Calculated properties

## thermal ALD of Ru on Ru(10-15) from Ru(CH2CHCHCH2)(PhEt), then NH3, doses: 10 Pa for 2 s then 100 Pa for 10 s, with 5 s purges, PhEt: ethylbenzene
a mean-field microkinetic model on RPBE//rev-vdW-DF2 (worse than guessing on published processes) results
remark: this model missed its lab check; every site acts as a step edge in the model; the precursor already loosens a ligand as it lands; the model has no sink for the precursor's carbon, so any that stays limits growth; no growth of Ru, with solid C favoured; that may be false, as this functional puts deposition too far uphill
net growth per cycle of ruthenium at a deposition temperature of 200 °C: 0.0090 atoms/nm²